When ZrPdGeSi (space group Pm) is calculated with PW91, the calculated band gap is 0.00 eV.